First-principles data

Calculations on an O atom (of a hydroxyl; neighbours Ga at 1.89 Å (which has 4 O), Zn at 2.00 Å (4 O), In at 2.48 Å (6 O); H at 1.017 Å; 1.02 Å from the defect) at interstitial H (charge +1; as a hydroxyl; nearest metals Zn at 2.4 Å, In at 2.6 Å, Ga at 2.6 Å, In at 2.8 Å and In at 2.9 Å) in amorphous InGaZnO4 (cooled at 270 K/ps) (1 eV broadening, energy scale calibrated to ZnO's measured peak) with r2SCAN with a full core hole (remark: such values missed their lab check; a learned potential made the glass) yield a leading-edge position of the O K-edge XAS at σ_abs = 0.25 Mb of 533.83 eV, a spectral centroid Ec of the oxygen K-edge absorption in the range 528 to 548 eV of 539.81 eV, an oxygen K-edge absorption peak energy (1st of 2 peaks) of 537.3 eV and an energy of the 2nd of 2 peaks in the O K-edge XANES of 540.0 eV.